DFT results

crystal; symmetry; case; measured; functional; remark; result
Rb₂GeSbS₄I; P2₁, #4; -; -; r2SCAN+rVV10 with the gap of HSE06, with independent particles; -; "optical constant k of the film at 193 nm 1.33; film refractive index at 193 nm 2.24"
AgCuSb₂Se₄; P2₁/m, #11; -; -; r2SCAN with the gap of HSE06, with independent particles; -; n_max at 1550 nm 3.82
ZnBe₃Se₄; Pmn2₁, #31; carriers: holes; -; full matrix elements in PBEsol, on HSE06's bands; -; hole mobility μh (full matrix elements) 160 cm²/Vs
Ga₃AsS₃; R3m, #160; -; -; r2SCAN+rVV10; -; total magnetic moment per atom 0.0 μB/atom
Ag₃TaSe₄; P-43m, #215; -; -; r2SCAN+rVV10; -; calculated bandgap 1.9 eV
ScCoGe; P-62m, #189; transition: Curie; -; r2SCAN; -; "ΔE (magnetically ordered → spin-disordered) 45 meV per spin; proportion of spin magnitude preserved under magnetic disorder 96 %; pressure change on spin disordering -0.5 GPa"
MnZnP₇; P1, #1; -; -; r2SCAN; -; "shear modulus G 93 GPa; modulus of elasticity in tension 220 GPa"
B₄AsP₃; I-42m, #121; -; -; r2SCAN; -; ΔEf -0.4 eV/atom
Sr₆Y₂ZrN₆; P-31m, #162; spin-orbit: if heavy; -; phonons alone in r2SCAN, at 300 K; -; "r2SCAN electron-phonon resistivity at 300 K, SOC-corrected where applicable 33.90 μΩ·cm; r2SCAN electron mean free path at 300 K, including any spin-orbit correction 13.5 nm"
Ta₅Se₈; P-3m1, #164; -; -; optB86b-vdW; -; average volume per atom 21 Å3/atom
Mg3Ti4N7; R3; double counting: following, bands: r2scan, kelvin: 600, wavelength: 5000; -; r2SCAN+DMFT at 600 K with no U on the anions; -; "Eg from paramagnetic DMFT optics 0.0 eV; reflectance at a wavelength of 5000 nm from dynamical mean-field theory 89 %; optical absorption coefficient α at λ = 5000 nm (DMFT) 26.8 per μm; conductivity spectral weight from 0 to 0.5 eV in DMFT, normalised to its band-theory value 92 %; DMFT solar absorptance of a flat surface 70 %; DMFT luminous transmittance of a 10 nm thick metallic film 62 %"
Li₃Lu₆Ag₃Mg₂₀S₃₂; R32, #155; -; -; r2SCAN; -; "density ρ 4.08 g/cc; energy above the convex hull of competing phases 22 meV/atom; cohesive energy (E_coh) 4.32 eV/atom"
YCuZn12; Fm-3c; -; -; LDA; -; ΔEf -0.2 eV/atom
(11-20)-oriented lanthanum monosulfide surface; P6₃/mmc, #194; -; LaS (phase not stated): work function 4.15 eV (1700 K, thermionic emission); r2SCAN; -; electron work function 2.1 eV
YSc₇O₈; Fm-3m, #225; -; -; r2SCAN; -; average volume per atom 11 Å3/atom
SrHfV2O8; P21/c; -; -; r2SCAN+U; -; r2SCAN+U BTE 4ph share of heat-carrying phonon scattering at T = 300 K 7.6 %
Ga2Ge3Se; I-4m2; (112) surface; -; r2SCAN+rVV10; -; surface energy σ 1.0 J/m2
CuAsSe; Pnma, #62; -; -; HSE06; -; calculated Eg (direct) 0.23 eV
c-boron nitride; -; -; band gap 6.4 eV (zincblende, 300 K, indirect); HSE06; -; calculated bandgap 5.8 eV
(100)-oriented Cs₃TaSb₈ surface; C2, #5; -; -; r2SCAN+rVV10; -; surface energy σ 0.2 J/m2
Sc₃O₄F; Cmcm, #63; -; -; r2SCAN, of the electrons alone, at long wavelengths; -; "optical anisotropy Δn 0.124; n 1.884"
Ca₃ZnAl₂Si₃; P-62m, #189; spin-orbit: if heavy; -; isotropic Eliashberg theory in r2SCAN; -; superconducting Tc within the isotropic approximation to Eliashberg theory 1.2 K
ordered Rb₀.₅K₀.₅Sn₀.₅Si₁.₅As₃; C2/c, #15; -; -; r2SCAN; -; B0 36 GPa
TlPbF3; R3m; (11-23) surface; -; r2SCAN+rVV10; perhaps lowered by a distortion; surface energy σ 0.3 J/m2